| formula | case | method | remark | shift of the vacuum level from the unmodified surface (against the potential deep in the slab) [eV] |
|---|---|---|---|---|
| Cl-passivated Si(111) slab, one Cl per top Si atom, with 10.4 Cl per square nanometre adsorbed on it | periodic surface cell, 1.15 nm² in area | rev-vdW-DF2//r2SCAN+rVV10 | a rebuilt layer, which a real surface needn't reach; r2SCAN+rVV10 missed its lab check on level shifts | 0.19 |
| initially bare AlN(10-10), after adsorbing 2.2 H per nm² | 0.93 nm² cell | r2SCAN+rVV10 | - | 0.23 |
| a rearranged form of amorphous Al2O3 with OH, after adsorbing 3.6 HCl per nm² | 1.11 nm² cell | HSE06//r2SCAN+rVV10 | a rebuilt layer, which a real surface needn't reach; one patch of a glass that a learned potential made | 1.97 |
| amorphous HfO2 with 6.7 OH per nm², after replacing 5.0 OH per nm² by Cl | 1.20 nm² cell | r2SCAN+rVV10 | a rebuilt layer, which a real surface needn't reach; one patch of a glass that a learned potential made | 2.00 |
| a rearranged form of amorphous SiO2 with free OH, after adsorbing 5.5 HF per nm² | 1.45 nm² cell | r2SCAN+rVV10 | a rebuilt layer, which a real surface needn't reach; one patch of a glass that a learned potential made | 0.18 |
| Si0.5Ge0.5(100), with OH on each dimer's Si and H on its Ge, on alternate sides of the row, after replacing 1.6 OH per nm² by F | 1.23 nm² cell | HSE06//r2SCAN+rVV10 | one random arrangement of the alloy; r2SCAN+rVV10 missed its lab check on level shifts | 0.48 |
| fluorinated (001) surface of monoclinic ZrO2, with 7.5 bridging F per nm², after adsorbing 7.5 HF per nm² | periodic surface cell, 1.07 nm² in area | HSE06//r2SCAN+rVV10 | a rebuilt layer, which a real surface needn't reach | -0.19 |
| Ge(100)-p(2×2) + 6.3 N/nm², adsorbed on the bare buckled-dimer surface | periodic surface cell, 1.28 nm² in area | rev-vdW-DF2//r2SCAN+rVV10 | a rebuilt layer, which a real surface needn't reach; r2SCAN+rVV10 missed its lab check on level shifts | -0.04 |
| surface of amorphous InGaZnO4, initially clean, on which O atoms at an areal density of 0.9 nm⁻² have each been replaced with 2 Cl | periodic surface cell, 1.16 nm² in area | r2SCAN+rVV10 | one patch of a glass that a learned potential made | 0.21 |
| HCl/β-Si3N4(10-10) (3.0 molecules nm⁻² adsorbed on the clean surface) | periodic surface cell, 1.32 nm² in area | RPBE//r2SCAN+rVV10 | a rebuilt layer, which a real surface needn't reach | -0.37 |
| InP(110) + 12.2 H/nm² (adsorbed on the bare surface) | periodic surface cell, 1.47 nm² in area | rev-vdW-DF2//r2SCAN+rVV10 | a rebuilt layer, which a real surface needn't reach; r2SCAN+rVV10 missed its lab check on level shifts | -0.45 |
| hydroxylated anatase TiO2(001) (4.7 nm⁻² terminal OH) with 1.6 nm⁻² adsorbed HF | periodic surface cell, 1.28 nm² in area | RPBE//r2SCAN+rVV10 | a rebuilt layer, which a real surface needn't reach | -0.32 |
| restructured clean β-Ga2O3(010) after a surface uptake of 5.1 HCl nm⁻² | periodic surface cell, 1.37 nm² in area | r2SCAN+rVV10 | a rebuilt layer, which a real surface needn't reach | -0.31 |
| hydroxylated rutile SnO2(110), with 4.7 terminal OH and 4.7 bridging OH per nm², after replacing 4.7 OH per nm² by F | periodic surface cell, 1.29 nm² in area | r2SCAN+rVV10 | sensitive to the slab's thickness | 1.14 |
| GaAs(110) slab with 6.7 HF per nm² adsorbed on its originally bare surface | periodic surface cell, 1.35 nm² in area | RPBE//r2SCAN+rVV10 | r2SCAN+rVV10 missed its lab check on level shifts | 1.55 |
| hydroxylated wurtzite ZnO(0001) with 5.6 bridging OH per nm², in which 1.8 OH per nm² have been swapped for F | periodic surface cell, 1.08 nm² in area | HSE06//r2SCAN+rVV10 | the polar slab has an unscreened field | 0.85 |
| 4H-SiC(0001), with one H on each top Si atom, after adsorbing 2.0 HF per nm² | periodic surface cell, 0.98 nm² in area | r2SCAN+rVV10 | a rebuilt layer, which a real surface needn't reach; on the hexagonally stacked one of this polytype's two terraces; this method missed its lab check on level shifts | 0.22 |
| hydroxyl-covered (111) facet of bixbyite-structured In2O3 carrying 3.4 bridged OH groups per square nanometer, after taking up 1.1 HCl per square nanometer | periodic surface cell, 1.78 nm² in area | r2SCAN+rVV10 | a rebuilt layer, which a real surface needn't reach | 0.70 |
| GaN(0001) with 1.9 × 10¹⁴ HCl/cm² adsorbed on an initial termination of 75% Ga–OH and 25% Ga–H2O | periodic surface cell, 1.05 nm² in area | HSE06//r2SCAN+rVV10 | a rebuilt layer, which a real surface needn't reach; the polar slab has an unscreened field; the starting surface has a lower form | 0.60 |